Simulation summary

MgO [Fm-3m], Li on Mg's site, charge -1, atom: Mg with 6 O at 2.04 to 2.11 Å, 4.2 Å from the defect / HSE06 ΔSCF on r2SCAN geometries (remark: such values missed their lab check, which had only other elements; the frozen core may make Mg's shifts 10 to 20% too large) / Mg 2p core-level binding energy shift from the defect-free crystal -0.46 eV